Simulation summary

hydroxylated monoclinic HfO2(-111), with 2.3 terminal OH and 2.3 bridging OH per nm², reaction Ru(tmm)(CO)3 → Ru(tmm)(CO)2* + CO (Ru(tmm)(CO)3 = tricarbonyl(trimethylenemethane)ruthenium), 1.31 nm² cell, gas at 10 Pa
functional: transition-state theory on optB88-vdW//r2SCAN+rVV10
remark: r2SCAN+rVV10 missed its lab check on sticking probabilities
kB T² d ln k/dT for the reaction from the adsorbed state at 250 °C: 1.39 eV
log10 k_fwd (k_fwd in s⁻¹, adsorbed reactant) at 250 °C: -0.3
log10 of the reverse rate constant in s⁻¹ at 250 °C: 10.2
base-10 logarithm of the reactive sticking coefficient, 250 °C: -10.5